Computed values

| Compound | Symmetry | Case | Method | Remark | E_vac − E_VBM [eV] |
|---|---|---|---|---|---|
| monoclinic SiSSe | P2₁/c, #14 | 2D slab, 1 ML | vdW-DF-cx | - | 6.28 |
| SnHg3Se4 | Pmn21 | (010) surface, 15.0 Å film | GGA-PBEsol | - | 4.64 |
| CdSiN2 | I-42d | (110) surface, 10.1 Å film | r²SCAN | - | 5.71 |
| Li2Ba2SbBi | P-6m2 | (11-20) surface, 7.4 Å film | r2SCAN+D4 | - | 3.41 |
| orthorhombic Ga₅PSb₄ | Imm2, #44 | (100) surface plane, film thickness 8.5 Å | LDA | - | 4.91 |
| tetragonal InGa₂Al₂N₅ | I4mm, #107 | (110) surface plane, film thickness 8.6 Å | r²SCAN | - | 4.51 |
| monoclinic MgCu₂SiSSe₃ | Cm, #8 | (010) surface plane, film thickness 7.9 Å | PBEsol+D3 | - | 5.54 |
| K2CdSbH | P21/m | (100) surface, 7.1 Å film | LAK | - | 2.01 |
| Cd4HgSe5 | I-4m2 | (100) surface, 8.6 Å film | r²SCAN | - | 5.87 |
| ScAgTe2 | P-3m1 | (10-10) surface, 10.8 Å film | HSE06 | - | 5.55 |
| rhombohedral CdZn₄Se₂Te₃ | R3m, #160 | (112̄0) surface plane, film thickness 4.2 Å | HISS | - | 6.39 |
| Cs₃K₂AuAs₂ | - | slab cut parallel to the (112̄0) plane, slab thickness of about 9 Å, indexed in the ordered cell, Au atoms nearest the surface replaced with Ag | r²SCAN | - | 2.38 |
| monoclinic MnZnF₄ | P2₁/c, #14 | (010) surface plane, film thickness 4.8 Å | r²SCAN | not the ground state | 6.42 |
| orthorhombic Hg₃Zn₂SeTe₄ | Imm2, #44 | (010) surface plane, film thickness 8.9 Å | GGA-PBEsol | - | 4.92 |
| rhombohedral Hf₂PtNiSi₂ | R3m, #160 | (112̄0) surface plane, film thickness 4.2 Å | HSE06 | - | 3.96 |
| monoclinic ScInZnSe₃ | P2₁/m, #11 | (010) surface plane, film thickness 3.9 Å | TASK | - | 6.05 |
| AuAlS2 | C2/c | (001) surface, 11.7 Å film | r²SCAN | - | 5.81 |
| rhombohedral HfSeH₂ | R3̄m, #166 | 2D slab, 1 ML | TASK | - | 5.91 |
| HgTlCl | P4/nmm | (100) surface, 10.9 Å film | r²SCAN | - | 5.07 |
| Na4AgI5 | R-3m | (11-20) surface, 6.7 Å film | GGA-PBEsol | - | 4.79 |
| monoclinic ZrV₂SnSe₈ | C2, #5 | 2D slab, 2L | rMS-RPBEl | - | 5.55 |
| orthorhombic NaCNS | Pnma, #62 | (110) surface plane, film thickness 9.6 Å | TASK | - | 5.57 |
| PbAt2 | P63mc | sheet, 4 layers | HSE06 | - | 6.06 |
| trigonal Ga₂Al₂P₃As | P3m1, #156 | (112̄0) surface plane, film thickness 3.9 Å | LDA | - | 5.99 |
| monoclinic Co₂Ge₃O₈ | C2/m, #12 | (110) surface plane, film thickness 14.7 Å | HSE06 | - | 7.57 |
| W3Mo2S5Se5 | Cm | sheet, 1 layer | HISS | doubtful | 5.95 |
| orthorhombic Hf₂WTiO₈ | Imm2, #44 | (010) surface plane, film thickness 10.1 Å | HSE06 | - | 4.43 |
| tetragonal YSc₄N₅ | I4/m, #87 | (100) surface plane, film thickness 10.8 Å | GGA-PBEsol | - | 3.53 |
| CuAl2Se3I | Cm | (010) surface, 5.8 Å film | r2SCAN+D3(BJ)-ATM | - | 5.03 |
| perovskite CaPbO₃ | - | (001) surface plane, film thickness 8.5 Å | HISS | - | 7.22 |
| Y₂CF₂ | - | slab cut parallel to the (112̄0) plane, slab thickness of about 7 Å, indexed in the ordered cell, Y atoms nearest the surface replaced with Bi | r²SCAN | - | 3.79 |
| TiSnSe4 | P2/c | sheet, 2 layers | r²SCAN | - | 6.04 |